Calculated properties

| compound | space group | method | result |
|---|---|---|---|
| Ca6Ga5Al | Cmmm, no. 65 | DFT-r2SCAN | main component V_zz of the EFG tensor at Al 0.12 ×10²¹ V/m²; η_Q(Al) 0.92; magnitude of the Al quadrupole coupling constant 0.419 MHz; highest-frequency Al NQR line 0.112 MHz |
| SrPd2Zn5 | Immm, no. 71 | DFT-r2SCAN | volume per atom 18.4 Å3/atom |
| TiMnCoGa | Pmmm | DFT-r2SCAN | volume per atom 13.1 Å3/atom |
| BaIrPdGe2 | I-4m2, no. 119 | DFT-r2SCAN | elastic constant C11 121 GPa; elastic constant C12 37.7 GPa; elastic constant C13 56.9 GPa; elastic constant C33 70.4 GPa; elastic constant C44 36.0 GPa; elastic constant C66 40.4 GPa |
| LaNi5In7 | Imm2, no. 44 | DFT-r2SCAN | C_abs/V of a small sphere in water (400–700 nm) 13 μm²/μm³; C_abs/V of a small sphere in water (700–1350 nm) 5.5 μm²/μm³ |
| YZrRu2 | P4/mmm, no. 123 | DFT-r2SCAN | shear modulus 69.9 GPa; modulus of elasticity in tension 182 GPa; Poisson's ratio ν 0.30; density ρ 8.63 g/cm³; K 152 GPa; universal elastic anisotropy index 0.49 |
| VMnIr6 | P4/mmm, no. 123 | DFT-r2SCAN | reflection dip wavelength λ_dip 720 nm; reflectance at the dip 67 % |
| CaZn5 | Cmcm, no. 63 | DFT-r2SCAN | width of the hyperbolic region 0.00 eV; average interband ε₂ between 800 and 2500 nm 38 |
| CeScS3 | Pnma, no. 62 | DFT-r2SCAN | elastic constant C44 28.0 GPa; elastic constant C55 44.2 GPa; elastic constant C66 49.4 GPa |
| Na6Au2Ga | R-3m, no. 166 | DFT-r2SCAN | Fermi-level DOS projected onto Au 5d orbitals (per eV per Au atom) 0.073; Fermi-level DOS projected onto Ga 4s orbitals (per eV per Ga atom) 0.042; Fermi-level DOS projected onto Ga 4p orbitals (per eV per Ga atom) 1.83 |
| SrPt2Be2 | Fddd, no. 70 | DFT-r2SCAN | N(E_F) including spin-orbit coupling 0.08 per eV per atom |
| La3Fe | Cmcm, no. 63 | DFT-r2SCAN | volume per atom 31.4 Å3/atom |
| Pd2Pt2P | Ccc2, no. 37 | DFT-r2SCAN | distance between the nearest platinum and phosphorus atoms 2.34 Å; distance between the nearest palladium and phosphorus atoms 2.36 Å |
| Na2BaFeV2O8 | C2/m, no. 12 | r²SCAN+U | opposite-spin valence band edge below the VBM 1.70 eV; E_CBM(opposite spin) − E_CBM 0.20 eV |
| LiNp2Cl11 | Ibam | r²SCAN+rVV10 | Np 6d PDOS per atom integrated over occupied states 2.4; Np 5f PDOS per atom integrated over occupied states 3.8; Np 5f-band center vs. VBM (occupied states) -1.23 eV; Cl 3p PDOS per atom integrated over occupied states 5.2; Cl 3p-band center vs. VBM (occupied states) -2.02 eV |
| C8H18Cl4Si2 | P-1, no. 2 | r²SCAN+SOC | magnitude of the valence-band spin splitting 0.00 meV; valence-band spin-splitting strength α_v 0.00 eV Å; conduction band spin-splitting energy 0.00 meV; spin-splitting strength α in the conduction band 0.00 eV Å |
| Sc3CoBi | P21/m, no. 11 | DFT-r2SCAN | elastic constant C46 1.2 GPa |
| Ag11Sb3 | Amm2, no. 38 | DFT-r2SCAN | Ag 4d PDOS per atom integrated over occupied states 9.9; centroid of the occupied Ag 4d PDOS (E_F = 0) -5.01 eV; Sb 5s PDOS per atom integrated over occupied states 1.8; centroid of the occupied Sb 5s PDOS (E_F = 0) -9.59 eV; Sb 5p PDOS per atom integrated over occupied states 3.9; centroid of the occupied Sb 5p PDOS (E_F = 0) -3.56 eV |
| Sc2Au6Zn | P42/mnm, no. 136 | DFT-r2SCAN | N(E_F) including spin-orbit coupling 0.36 per eV per atom |
| CaTiN2 | Pmmn, no. 59 | DFT-r2SCAN | m_e*[100] 0.22 mₑ; m_e* along b 0.28 mₑ |
| Y6Al2CN | Fm-3m, no. 225 | DFT-r2SCAN | R at λ = 450 nm 58 %; R at λ = 550 nm 50 %; R at λ = 633 nm 52 %; R at λ = 650 nm 53 % |
| Sc5Ga2Bi2 | Cmce, no. 64 | DFT-r2SCAN | volume scaling exponent of the magnetic moment -0.06; K 72.2 GPa |
| LaMgPdCu | R3m | DFT-r2SCAN | R at λ = 450 nm 42 %; R at λ = 550 nm 52 %; R at λ = 633 nm 62 %; R at λ = 650 nm 63 % |
| Sc4Ag3Al | R-3m, no. 166 | DFT-r2SCAN | Re ε_r at 633 nm wavelength -0.14; imaginary part of the dielectric function at 633 nm 12 |
| SrZrO3 (SZO) | R-3c, no. 167 | DFT-r2SCAN | distance between the nearest zirconium and oxygen atoms 2.10 Å; distance between the nearest strontium and oxygen atoms 2.52 Å |
| Hf2Ir5Ga | Pbam, no. 55 | DFT-r2SCAN | N(E_F) including spin-orbit coupling 0.47 per eV per atom |
| scheelite RaMoO4 | - | DFT-r2SCAN | volume per atom 17.9 Å3/atom |
| ordered Hf1.5Zr0.5Rh | P4/mmm, no. 123 | DFT-r2SCAN | distance between the nearest hafnium and rhodium atoms 2.79 Å; distance between the nearest hafnium and zirconium atoms 3.11 Å |
| La2SeF4 | P42/mnm | DFT-r2SCAN | m_n* parallel to the (001) plane 5.0 mₑ; electron effective mass along c 1.2 mₑ |
| ZrPd7Sn2 | I4/mmm, no. 139 | DFT-r2SCAN | main component V_zz of the EFG tensor at Zr -1.16 ×10²¹ V/m²; η_Q(Zr) 0.00; magnitude of the Zr quadrupole coupling constant 4.95 MHz; highest-frequency Zr NQR line 1.48 MHz; main component V_zz of the EFG tensor at Sn -7.66 ×10²¹ V/m²; η_Q(Sn) 0.00 |
| Cu2Zn6Al | C2/m, no. 12 | DFT-r2SCAN | R at λ = 450 nm 70 %; R at λ = 550 nm 66 %; R at λ = 633 nm 70 %; R at λ = 650 nm 70 % |
| VWRu2 | P4/mmm, no. 123 | DFT-r2SCAN | Re ε_r at 633 nm wavelength 4.0; imaginary part of the dielectric function at 633 nm 39 |